monoclinic IrPSeS$_3$ (C2/m) by r²SCAN+rVV10 => volume 20.8 Å³ per atom
MoS$_{1.257}$Se$_{0.743}$ (R3m), substitutionally disordered alloy by r²SCAN+rVV10 => volume 19.1 Å³ per atom
Ba$_{1.476}$Ca$_{1.524}$SnO (Pm$\bar{3}$m), substitutionally disordered alloy by r²SCAN+rVV10 => volume 27.2 Å³ per atom
CaV0.75Mo0.25O3 (Pnma), random alloy by r²SCAN+U => volume 11.1 Å³ per atom